Calculations on TlCrSnS$_4$ (space group No. 6) with r2SCAN+rVV10 yield a volumetric mass density of 4.93 g cm⁻³, an E$_{hull}$ (compound itself excluded from the hull) of -7 meV atom⁻¹ and a cohesive energy per atom of 3.86 eV atom⁻¹.

Calculations on LiCoF$_4$ (space group No. 65) with hybrid DFT (HSE06) yield a volumetric mass density of 3.66 g cm⁻³.

Calculations on SrTa$_2$O$_6$ (space group No. 55) with DFT (r2SCAN) yield a volumetric mass density of 7.54 g cm⁻³, an E$_{hull}$ (compound itself excluded from the hull) of 25 meV atom⁻¹ and a cohesive energy per atom of 7.13 eV atom⁻¹.

Calculations on La$_2$Sn$_2$O$_7$ (space group No. 227) with DFT (r2SCAN) yield a volumetric mass density of 6.75 g cm⁻³, an E$_{hull}$ (compound itself excluded from the hull) of -120 meV atom⁻¹ and a cohesive energy per atom of 5.93 eV atom⁻¹.

Calculations on ordered Ga$_{0.5}$Al$_{0.5}$ (space group No. 139) with DFT (r2SCAN) yield a volumetric mass density of 4.68 g cm⁻³ and a Fermi-level density of states of 0.326 per eV per atom.

With r2SCAN+rVV10, we obtain for BaAl$_2$TeI$_6$ (space group No. 1) a volumetric mass density of 4.35 g cm⁻³ and a cohesive energy per atom of 3.20 eV atom⁻¹.

Calculations on elpasolite Cs$_2$LiLaCl$_6$ (space group No. 225) with r2SCAN+rVV10 yield a volumetric mass density of 3.47 g cm⁻³, an E$_{hull}$ (compound itself excluded from the hull) of 14 meV atom⁻¹ and a cohesive energy per atom of 4.06 eV atom⁻¹. Measurements on Cs2LiLaCl6 (elpasolite, Fm-3m) find a density of 3.3 g/cm³ (single crystal, Ce-doped).

With DFT (r2SCAN), we obtain for Tl$_3$Se$_4$ (space group No. 227) a volumetric mass density of 7.27 g cm⁻³, a cohesive energy per atom of 2.53 eV atom⁻¹ and a Fermi-level density of states of 0.36 per eV per atom.

Calculations on ZnTe (space group No. 181) with DFT (r2SCAN) yield a volumetric mass density of 6.18 g cm⁻³, an E$_{hull}$ (compound itself excluded from the hull) of 161 meV atom⁻¹ and a cohesive energy per atom of 2.28 eV atom⁻¹. In the lab, ZnTe (F-43m) shows a density of 5.64 g/cm³ (300 K) and a cohesive energy of 107 kcal/mol.

With DFT (r2SCAN), we obtain for Sr2CrOsO6 (space group R-3) a volumetric mass density of 7.19 g cm⁻³, an E$_{hull}$ (compound itself excluded from the hull) of -78 meV atom⁻¹ and a cohesive energy per atom of 5.65 eV atom⁻¹.

With DFT (r2SCAN), we obtain for Li$_3$AuO (space group No. 221) a volumetric mass density of 6.42 g cm⁻³, an E$_{hull}$ (compound itself excluded from the hull) of 138 meV atom⁻¹ and a cohesive energy per atom of 3.46 eV atom⁻¹.

Calculations on rucklidgeite (PbBi$_2$Te$_4$) with rev-vdW-DF2 yield a volumetric mass density of 7.81 g cm⁻³ and an E$_{hull}$ (compound itself excluded from the hull) of -9 meV atom⁻¹. Experiment gives it a density of 7.93 g/cm³ (trigonal, X-ray density).

With DFT (r2SCAN), we obtain for Rb$_2$LiH$_2$(BH$_4$) (space group No. 115) a volumetric mass density of 2.20 g cm⁻³, an E$_{hull}$ (compound itself excluded from the hull) of 68 meV atom⁻¹ and a cohesive energy per atom of 2.68 eV atom⁻¹.

With r2SCAN+rVV10, we obtain for RbAsH$_2$ (space group No. 38) a volumetric mass density of 3.24 g cm⁻³ and a cohesive energy per atom of 2.44 eV atom⁻¹.

With DFT (r2SCAN), we obtain for double perovskite Cs2AgAsCl6 (space group Fm-3m) a volumetric mass density of 3.86 g cm⁻³, an E$_{hull}$ (compound itself excluded from the hull) of 1 meV atom⁻¹ and a cohesive energy per atom of 2.92 eV atom⁻¹.

With r2SCAN+rVV10, we obtain for Tl$_4$SrV$_2$O$_8$ (space group No. 5) a volumetric mass density of 7.17 g cm⁻³, an E$_{hull}$ (compound itself excluded from the hull) of 3 meV atom⁻¹ and a cohesive energy per atom of 5.06 eV atom⁻¹.

Calculations on KNa$_2$AuO$_2$ (space group No. 58) with DFT (r2SCAN) yield a volumetric mass density of 4.86 g cm⁻³, an E$_{hull}$ (compound itself excluded from the hull) of -22 meV atom⁻¹ and a cohesive energy per atom of 3.23 eV atom⁻¹.

With r2SCAN+rVV10, we obtain for Hg$_4$TaCl$_6$ (space group No. 6) a volumetric mass density of 6.86 g cm⁻³, an E$_{hull}$ (compound itself excluded from the hull) of -16 meV atom⁻¹, a cohesive energy per atom of 2.80 eV atom⁻¹ and a Fermi-level density of states of 0.06 per eV per atom.

Calculations on K$_4$Au$_6$S$_5$ (space group No. 190) with DFT-PBEsol yield a volumetric mass density of 6.39 g cm⁻³.

With r2SCAN+rVV10, we obtain for NaCaP (space group F-43m) a volumetric mass density of 2.04 g cm⁻³, an E$_{hull}$ (compound itself excluded from the hull) of -42 meV atom⁻¹ and a cohesive energy per atom of 3.29 eV atom⁻¹.

Calculations on Au3TlSi (space group Amm2) with DFT (r2SCAN) yield a volumetric mass density of 12.58 g cm⁻³, an E$_{hull}$ (compound itself excluded from the hull) of -22 meV atom⁻¹, a cohesive energy per atom of 3.49 eV atom⁻¹ and a Fermi-level density of states of 0.153 per eV per atom.

With DFT (r2SCAN), we obtain for HfCu (space group No. 221) a volumetric mass density of 12.07 g cm⁻³, a cohesive energy per atom of 5.27 eV atom⁻¹ and a Fermi-level density of states of 0.66 per eV per atom.

With DFT-PBEsol, we obtain for BaMg2Cu4Ge2 (space group P4/mmm) a volumetric mass density of 6.13 g cm⁻³ and a Fermi-level density of states of 0.30 per eV per atom.

With DFT (r2SCAN), we obtain for ScMoZn$_4$ (space group No. 216) a volumetric mass density of 7.33 g cm⁻³, an E$_{hull}$ (compound itself excluded from the hull) of 92 meV atom⁻¹, a cohesive energy per atom of 2.76 eV atom⁻¹ and a Fermi-level density of states of 0.60 per eV per atom.